First-principles data

## cassiterite (stannic oxide), N interstitial
the study of a defect (r²SCAN, against HSE06's band edges) results
E_form (mid-gap Fermi level, growth conditions favoring the defect): 6.08 eV
formation energy of the interstitial with the Fermi level at midgap, referenced to the pure element: 5.05 eV

## MgHgSeS in R3m, Na on Mg's site
the study of a defect (r²SCAN+rVV10, against HSE06's band edges) results
E_form (mid-gap Fermi level, growth conditions favoring the defect): -0.19 eV

## sinoite (disilicon dinitride oxide), Ag interstitial
the study of a defect (r²SCAN, against HSE06's band edges) results
E_form (mid-gap Fermi level, growth conditions favoring the defect): 2.56 eV
Ag_i formation energy (EF at midgap, elemental Ag reference): 2.56 eV

## Mg4Se3S in R3m, interstitial Al
the study of a defect (r²SCAN+rVV10, against HSE06's band edges) results
E_form (mid-gap Fermi level, growth conditions favoring the defect): 2.47 eV
formation energy of the interstitial with the Fermi level at midgap, referenced to the pure element: 2.47 eV

## β-Mg3As2 in P-3m1, interstitial H
the study of a defect (r²SCAN, against HSE06's band edges) results
E_form (mid-gap Fermi level, growth conditions favoring the defect): 1.78 eV

## ZrTaN3 in Pnma, substitutional Mo on the Ta site
the study of a defect (r²SCAN, against HSE06's band edges) results
E_form (mid-gap Fermi level, growth conditions favoring the defect): 0.42 eV
defect formation energy E_f (most stable site, EF at mid-gap, growth conditions favoring the defect): 0.42 eV

## ordered Sn0.5Ge0.5Te in Pm, Mg interstitial
the study of a defect (r²SCAN+rVV10, against HSE06's band edges) results
E_form (mid-gap Fermi level, growth conditions favoring the defect): 2.02 eV
formation energy of the interstitial with the Fermi level at midgap, referenced to the pure element: 0.10 eV

## MgIn2N2 in R-3m, F interstitial
the study of a defect (r²SCAN, against HSE06's band edges) results
E_form (mid-gap Fermi level, growth conditions favoring the defect): 2.18 eV
formation energy of the interstitial with the Fermi level at midgap, referenced to the pure element: -2.91 eV

## ordered Mg0.25Cd0.75S in P-43m, substitutional Cu on the Cd site
the study of a defect (r²SCAN+rVV10, against HSE06's band edges) results
E_form (mid-gap Fermi level, growth conditions favoring the defect): 0.77 eV

## Sb2Se2S in R-3m, substitutional Bi on the Se site
the study of a defect (r²SCAN+rVV10, against HSE06's band edges) results
E_form (mid-gap Fermi level, growth conditions favoring the defect): 0.75 eV

## Ge2As2Se5 in P-3m1, interstitial Cu
the study of a defect (r²SCAN+rVV10, against HSE06's band edges) results
E_form (mid-gap Fermi level, growth conditions favoring the defect): 0.70 eV
formation energy of the interstitial with the Fermi level at midgap, referenced to the pure element: 0.36 eV

## magnesium boron nitride in P4/mmm, substitutional Ni on the Mg site
the study of a defect (r²SCAN, against HSE06's band edges, with one trapped carrier's self-interaction removed) results
E_form (mid-gap Fermi level, growth conditions favoring the defect): 1.24 eV
defect formation energy E_f (most stable site, EF at mid-gap, growth conditions favoring the defect): 1.24 eV

## boron nitride in P63/mmc, substitutional C on the N site
the study of a defect (r²SCAN+rVV10, against HSE06's band edges, with one trapped carrier's self-interaction removed) results
E_form (mid-gap Fermi level, growth conditions favoring the defect): 1.51 eV

## ZnMo2O7 in P21, substitutional Ag on the Zn site
the study of a defect (r²SCAN, against HSE06's band edges) results
E_form (mid-gap Fermi level, growth conditions favoring the defect): 0.93 eV

## Mg2CdSeS2 in Cmc21, Ga interstitial
the study of a defect (r²SCAN+rVV10, against HSE06's band edges) results
E_form (mid-gap Fermi level, growth conditions favoring the defect): 1.56 eV
formation energy of the interstitial with the Fermi level at midgap, referenced to the pure element: 1.56 eV

## ordered InAs0.25P0.75 in P-43m, O interstitial
the study of a defect (r²SCAN+rVV10, against HSE06's band edges) results
E_form (mid-gap Fermi level, growth conditions favoring the defect): 1.91 eV
formation energy of the interstitial with the Fermi level at midgap, referenced to the pure element: -1.36 eV

## BaTm2O4 in Cmcm, substitutional Sr on the Tm site
the study of a defect (r²SCAN, against HSE06's band edges, with one trapped carrier's self-interaction removed) results
E_form (mid-gap Fermi level, growth conditions favoring the defect): 0.22 eV
defect formation energy E_f (most stable site, EF at mid-gap, growth conditions favoring the defect): 0.22 eV

## MgBeSn2As4 in I-4, interstitial Zn
the study of a defect (r²SCAN+rVV10, against HSE06's band edges) results
E_form (mid-gap Fermi level, growth conditions favoring the defect): 2.17 eV
formation energy of the interstitial with the Fermi level at midgap, referenced to the pure element: 1.64 eV

## zirconium dioxide in Pca21, substitutional Lu on the Zr site
the study of a defect (r²SCAN, against HSE06's band edges, with one trapped carrier's self-interaction removed) results
E_form (mid-gap Fermi level, growth conditions favoring the defect): -0.20 eV
defect formation energy E_f (most stable site, EF at mid-gap, growth conditions favoring the defect): -0.20 eV

## Zn2SiO4 in Pbca, Li on Zn's site
the study of a defect (r²SCAN, against HSE06's band edges, with one trapped carrier's self-interaction removed) results
E_form (mid-gap Fermi level, growth conditions favoring the defect): 0.91 eV

## ordered Mg2.5Zn0.5N2 in Pmmn, Br interstitial
the study of a defect (r²SCAN, against HSE06's band edges, with one trapped carrier's self-interaction removed) results
E_form (mid-gap Fermi level, growth conditions favoring the defect): 4.10 eV
formation energy of the interstitial with the Fermi level at midgap, referenced to the pure element: 2.15 eV

## tetragonal lanthanum vanadate, substitutional Mn on the vanadium site
the study of a defect (r²SCAN, against HSE06's band edges) results
E_form (mid-gap Fermi level, growth conditions favoring the defect): 0.42 eV

## Sr2Sc2O5 in C2/m, substitutional K on the Sr site
the study of a defect (r²SCAN, against HSE06's band edges, with one trapped carrier's self-interaction removed) results
E_form (mid-gap Fermi level, growth conditions favoring the defect): -0.41 eV

## ordered Mg0.25Hg0.5Cd0.25Se in I-42m, H interstitial
the study of a defect (r²SCAN+rVV10, against HSE06's band edges) results
E_form (mid-gap Fermi level, growth conditions favoring the defect): 0.97 eV

## minium (lead(II,IV) oxide), Zn interstitial
the study of a defect (r²SCAN, against HSE06's band edges, with one trapped carrier's self-interaction removed) results
E_form (mid-gap Fermi level, growth conditions favoring the defect): 2.01 eV
formation energy of the interstitial with the Fermi level at midgap, referenced to the pure element: -0.59 eV

## SnSe5 in C2/m, interstitial F
the study of a defect (r²SCAN+rVV10, against HSE06's band edges) results
E_form (mid-gap Fermi level, growth conditions favoring the defect): 0.68 eV
formation energy of the interstitial with the Fermi level at midgap, referenced to the pure element: -2.42 eV

## Cs2PdC2 in P-3m1, K interstitial
the study of a defect (r²SCAN, against HSE06's band edges) results
E_form (mid-gap Fermi level, growth conditions favoring the defect): 0.24 eV
formation energy of the interstitial with the Fermi level at midgap, referenced to the pure element: 0.22 eV

## Al2HfO5 in Cmcm, substitutional Cu on the Al site
the study of a defect (r²SCAN, against HSE06's band edges) results
E_form (mid-gap Fermi level, growth conditions favoring the defect): -0.32 eV

## Pb2ZrTiO6 in I4mm, Li on Pb's site
the study of a defect (r²SCAN, against HSE06's band edges) results
E_form (mid-gap Fermi level, growth conditions favoring the defect): 0.53 eV

## ordered CdSe0.2S0.8 in R3m, substitutional Ge on the S site
the study of a defect (r²SCAN+rVV10, against HSE06's band edges) results
E_form (mid-gap Fermi level, growth conditions favoring the defect): 2.45 eV

## orthorhombic Y2W3O12 in Pbcn, interstitial F
the study of a defect (r²SCAN, against HSE06's band edges) results
E_form (mid-gap Fermi level, growth conditions favoring the defect): 1.04 eV
formation energy of the interstitial with the Fermi level at midgap, referenced to the pure element: -2.05 eV

## ZnIn2SnSb4 in I-42m, interstitial F
the study of a defect (r²SCAN, against HSE06's band edges) results
E_form (mid-gap Fermi level, growth conditions favoring the defect): 1.09 eV
formation energy of the interstitial with the Fermi level at midgap, referenced to the pure element: -2.59 eV